Calculated properties

[DFT (LDA)] SiV (P2₁3, #198): density of states N(E) averaged over approximately EF ± 0.2 eV = 0.497 states/eV per atom
[DFT-PBEsol] WCoPt (Imm2), +2% uniaxial strain along [010] (remark: without LO-TO splitting): highest phonon wavenumber at q = 0 (without LO–TO splitting) = 232 cm-1
[mBJ] Hg2MgZn3S4Se2 (Pm): me* = 0.20 m_0
[MACE-MPA-0 (machine-learned potential)] AgCsKSb (P2₁/m, #11): arithmetic mean of the Voigt and Reuss shear moduli = 5.90 GPa, isotropic Young's modulus in the Voigt–Reuss–Hill (VRH) scheme = 15.64 GPa, ν_VRH = 0.324, longitudinal acoustic velocity (polycrystalline average) = 2.309 km/s, transverse acoustic velocity vT in polycrystalline form = 1.177 km/s, Debye temperature from elastic constants = 115.7 K
[vdW-DF3-opt2] NbSbTi (I4/mmm, #139): V/N = 19.3 Å^3/atom
[r²SCAN+rVV10] CoFeSiTa (F4̄3m, #216): V/N = 12.3 Å^3/atom
[DFT-r2SCAN] AlGaN₂ (R3m, #160), +2% biaxial strain in (0001), no Poisson relaxation: strain energy per atom = 13.41 meV per atom, average in-plane stress (σxx + σyy)/2 (tensile > 0) = 9.651 GPa
[DFT-PBEsol] F₄H₂KRb (I422, #97) (remark: without LO-TO splitting): highest phonon wavenumber at q = 0 (without LO–TO splitting) = 1574 cm-1
[DFT-r2SCAN] Br₅ClInLi₂Rb (P1, #1): heat of formation = -1.67 eV/atom
[DFT-r2SCAN] TiZr (I4/mmm): ρ = 5.752 g/cm³, avg. NN distance rNN = 2.867 Å, lattice constant a = 4.955 Å, c lattice constant = 13.08 Å, average of the 8 shortest interatomic distances from the Zr site = 3.014 Å
[DFT (LDA)] BFeY (P4/nmm, #129) (remark: doubtful: the result may owe much to the strain of another method's geometry): near-EF spin polarization = -27.51 %, maximum atom-resolved spin moment = 1.212 μ_B
[DFT-r2SCAN] Ge₂IrLaMg (I4̄m2, #119): phonon-limited in-plane resistivity ρab at 300 K = 32.54 micro-ohm cm, ρph(300 K) along c = 33.09 micro-ohm cm, λe-ph = 0.295, electronic MFP λe (T = 300 K) = 7.367 nm